Simulation summary

Ti substituting for Si at the coincidence interface of C54 TiSi2(001) with bcc Ta(110), one antisite atom per 1.18 nm², matched at 6:15 surface cells, rotated by 10.7°, Ta strained by 1.6% and 0.2%, with a the shortest axis and c the longest by r2SCAN (remark: not checked against measurements; an idealized interface, with no sites tried inside the Ta; the conductor would break within itself first) => ΔE_seg^s, bulk TiSi2 substitutional site → TiSi2 fracture surface, antisite atom (negative if segregation is favored) -1.96 eV
elemental silicon-I, substitutional Tc impurity, charge 0, spin 1/2, about D2d symmetry, nucleus: Si with 4 Si at 2.35 to 2.36 Å, 3.86 Å from the atom with the most spin, mean of 4 alike by r2SCAN on HSE06 geometries (remark: the isotropic part lacks core polarization) => A_iso(²⁹Si) -29.5 MHz, b(²⁹Si) (A∥ = a + 2b) -3.41 MHz